Simulation summary

H<sub>2</sub> adsorbed on Si-terminated NiSi<sub>2</sub>(111) precovered with 7.8 Cl per nm², in-plane cell area 1.15 nm²
functional: rev-vdW-DF2
H-H bond length within the adsorbate: 0.75 Å